We ran r2SCAN on orthorhombic Al2Ra3Si2 in Immm, #71 and found that its r2SCAN square-wire resistivity ρ (w = 8 nm, T = 300 K) is 63.1 μΩ cm.
We ran r2SCAN on tetragonal AgAl3Au2Os2 in P4mm, #99 and found that its r2SCAN square-wire resistivity ρ (w = 8 nm, T = 300 K) is 17.6 μΩ cm.
We ran r2SCAN on orthorhombic Al3MgNiY in Cmcm, #63 and found that its r2SCAN square-wire resistivity ρ (w = 8 nm, T = 300 K) is 16.5 μΩ cm.
When PaGeAs in P4/nmm is calculated with r2SCAN, the r2SCAN square-wire resistivity ρ (w = 8 nm, T = 300 K) is 59.8 μΩ cm.
When SrCuSi in P63/mmc is calculated with r2SCAN, the r2SCAN square-wire resistivity ρ (w = 8 nm, T = 300 K) is 23.6 μΩ cm.
When tetragonal Al4Ra in I4/mmm, #139 is calculated with r2SCAN, the r2SCAN square-wire resistivity ρ (w = 8 nm, T = 300 K) is 46.3 μΩ cm.
We ran r2SCAN on orthorhombic BrLa2Ni2 in Ama2, #40 and found that its r2SCAN square-wire resistivity ρ (w = 8 nm, T = 300 K) is 97.2 μΩ cm.
We ran r2SCAN on Th3Si4 in Immm and found that its r2SCAN square-wire resistivity ρ (w = 8 nm, T = 300 K) is 32.0 μΩ cm.
When tetragonal PdSr2 in I4/mmm, #139 is calculated with r2SCAN, the r2SCAN square-wire resistivity ρ (w = 8 nm, T = 300 K) is 28.8 μΩ cm.
We ran r2SCAN on Mg2PtSi in P63/mmc and found that its r2SCAN square-wire resistivity ρ (w = 8 nm, T = 300 K) is 21.8 μΩ cm.
We ran r2SCAN on tetragonal SbTeTh in P4/nmm, #129 and found that its r2SCAN square-wire resistivity ρ (w = 8 nm, T = 300 K) is 42.1 μΩ cm.
When β-tungsten diphosphide is calculated with r2SCAN, the r2SCAN square-wire resistivity ρ (w = 8 nm, T = 300 K) is 59.7 μΩ cm.